Simulation summary

rVV10 gives C31H19N3 (Cc) (-1% biaxial strain in the (001) plane) an electron effective mass of 6.67 m₀.

vdW-DF predicts that Zn8SeTe7 (Pmm2) has an electron effective mass of 0.10 m₀.

DFT-HSE06 gives chalcopyrite CuAlTe2 (-1.5% uniaxial strain along [001]) an electron effective mass of 0.14 m₀.

rVV10 gives C9H5N (P-1) (-1.5% biaxial strain in the (010) plane) (remark: doubtful) an electron effective mass of 1.37 m₀.

DFT-r2SCAN predicts that Cu2MgCl4 (Aem2) (at 1.5 GPa) (remark: doubtful: this method may have relaxed the cell to another structure than the given one) has an electron effective mass of 0.37 m₀.

MVS gives Sr2Ca2SiGe (Imma) (+1.5% biaxial strain in the (001) plane) an electron effective mass of 0.40 m₀.

DFT-r2SCAN predicts that Pb4MgS2Se3 (R-3m) has an electron effective mass of 0.26 m₀.

DFT-PBEsol gives NaCu2VS4 (P-42m) (+2.4% uniaxial strain along [110], other dimensions held) an electron effective mass of 2.69 m₀.

When unstrained ZnO (wurtzite, P63mc) is measured, the electron mass is 0.28 m_e (isotropic). DFT-r2SCAN gives ZnO (P3m1) (+1.2% uniaxial strain along [11-20]) an electron effective mass of 0.18 m₀.

EV93 gives Na4Al4As3P (P1) an electron effective mass of 0.35 m₀.

mTASK gives Pb2Mg2SSe3 (P4mm) (at 3 GPa) an electron effective mass of 0.32 m₀.

DFT-PBEsol gives Rb3NbSe3Te (Cmc21) (Cm order with 40% unlike pairs) an electron effective mass of 1.03 m₀.

DFT-r2SCAN predicts that CaSb2O4 (I4/mmm) (on the lattice of CaIn2O4) has an electron effective mass of 0.34 m₀.

SCAN+rVV10 gives Mg2SiS4 (P-3m1) an electron effective mass of 0.33 m₀.

LDA (VWN) predicts that NaRbLa2O4 (P-6m2) has an electron effective mass of 0.49 m₀.

WC gives RbBaHgBi (F-43m) an electron effective mass of 0.16 m₀.